formula  symmetry  system  functional  remark  result
Sr$_{3}$Ga$_{2}$  I4/mmm  -  r²SCAN+rVV10  -  exfoliation energy 48.4 meV/Å²; exfoliation energy 147 meV/atom; layer states at Fermi level 0.57 per eV per atom; layer work function 2.90 eV; layer thickness between outermost nuclei 7.53 Å
BeZnGe$_{2}$As$_{4}$  I$\bar{4}$2m  V$_{\mathrm{As}}$ center, in the growth that favours it most  r²SCAN with HSE06 band edges  further charges may be stable  formation energy with Fermi level in mid gap 1.95 eV
W3Te2Se4  P-6m2  F on Te's site, in the growth that favours it most  r²SCAN+rVV10 with HSE06 band edges  -  formation energy with Fermi level in mid gap 1.18 eV
rocksalt LaAs(110) surface  Fm$\bar{3}$m  terminated by LaAs over LaAs  r²SCAN+rVV10  -  surface energy 1.38 J/m²
Ca2Ni3CuSi2  P3m1  (10-10) surface, ending in half a plane of CaNi2 over 2 Si  r2SCAN meta-GGA  -  work function 3.62 eV
2H-AlN  -  Si$_{\mathrm{Al}}$-Ge$_{\mathrm{Al}}$ associate  HSE06 hybrid DFT  -  binding energy (positive if they attract) (Ge_Al(+1) + Si_Al(+1) → Ge_Al–Si_Al(+2)) -0.58 eV; binding energy (positive if they attract) (Ge_Al(-1) + Si_Al(+1) → Ge_Al–Si_Al(0)) 0.80 eV; binding energy (positive if they attract) (Ge_Al(-1) + Si_Al(-1) → Ge_Al–Si_Al(-2)) 1.13 eV
KPO$_{2}$NH(10$\bar{1}$1) surface  R$\bar{3}$  terminated by O over KO, from the bulk band edges  HSE06 hybrid DFT  -  electron affinity 0.48 eV
BaCoSi  P4/nmm  -  r²SCAN+rVV10  -  formation energy -0.41 eV per atom
BaGa$_{2}$Se$_{4}$  Cccm  Se$_{\mathrm{Ga}}$ center, in the growth that favours it most  r²SCAN+rVV10 with HSE06 band edges  -  formation energy with Fermi level at valence band top (charge -3) 7.74 eV
zincblende InP  -  migration of the Hf interstitial, q=+2  r2SCAN meta-GGA  -  migration barrier (in all three dimensions) 1.31 eV
AlSbSe4  C2/m  -  r²SCAN+rVV10  -  nearest neighbours (Al–Se) 2.57 Å; nearest neighbours (Sb–Se) 2.64 Å
Ca$_{3}$WO$_{6}$  P2$_{1}$/c  -  r2SCAN meta-GGA  -  theoretical least direct gap with spin-orbit coupling 3.78 eV
Hf$_{3}$Ge$_{2}$  P4/mbm  single sulfur impurity atom  r2SCAN meta-GGA  it replaces Ge; with a chemical potential of -1.13 eV for the replaced atom  heat of solution from its element -1.97 eV
PdAuSe4  P2/m  (100) surface, ending in Se over Se and PdAu  r2SCAN meta-GGA  -  outer atoms move out from slab middle (Se) -0.03 Å
Sr$_{3}$Ga$_{2}$P$_{4}$  C2/c  Ga$_{\mathrm{Sr}}$ center, site 8f at 0.12 0.37 0.54, in the growth that favours it most  r²SCAN with HSE06 band edges  further charges may be stable  formation energy with Fermi level at valence band top (charge +1) 1.08 eV; formation energy with Fermi level at valence band top (charge 0) 1.68 eV; formation energy with Fermi level at valence band top (charge -1) 2.14 eV; formation energy with Fermi level at valence band top (charge -2) 4.21 eV; formation energy with Fermi level at valence band top (charge -3) 6.40 eV
BeS  R3m  Be$_{\mathrm{i}}$ center  r²SCAN with HSE06 band edges  further charges may be stable  unpaired electrons (charge +2) 0.00; unpaired electrons (charge +1) 1; unpaired electrons (charge 0) 0.00
Mo$_{0.743}$W$_{0.257}$Se$_{2}$  R3m  configurationally random alloy  r²SCAN+rVV10  -  mixing energy -1.0 meV/atom; interaction parameter -0.016 eV per shared site; density 7.41 g/cm³; volume above Vegard's law 0.0 %
MgIn$_{2}$SnAs$_{4}$(101) surface  I$\bar{4}$2m  terminated by half a layer of Mg over As, from the bulk band edges  HSE06 hybrid DFT  -  electron affinity 4.24 eV
wurtzite ZnSe  P63mc  interstitial H  HSE06 hybrid DFT  -  transition level above valence band (+1/-1) 1.68 eV; transition level below conduction band (+1/-1) 0.77 eV
Cu$_{2}$ZrIn$_{0.25}$Al$_{0.75}$  Fm$\bar{3}$m  configurationally random alloy  r2SCAN meta-GGA  -  formation energy -0.36 eV per atom
AgNO$_{3}$(11$\bar{2}$0) surface  R3c  terminated by O over O and O, from the bulk band edges  HSE06 hybrid DFT  -  electron affinity 4.24 eV
hexagonal La$_{2}$O$_{3}$  -  neutral V$_{\mathrm{O}}$ center (on the site with bonds of La 2.37, La 2.37, La 2.37, La 2.45 Å), q=0  r2SCAN meta-GGA  this method missed its lab check  formation energy (against half a free O2 molecule) 6.91 eV
CrAs(0001) surface  P6$_{3}$/mmc  terminated by half a layer of As over Cr  r2SCAN meta-GGA  -  surface energy 1.67 J/m²
cubic Sc$_{2}$O$_{3}$  -  Na$_{\mathrm{i}}$ center  r²SCAN with HSE06 band edges  further charges may be stable  unpaired electrons (charge +1) 0.00; unpaired electrons (charge 0) 1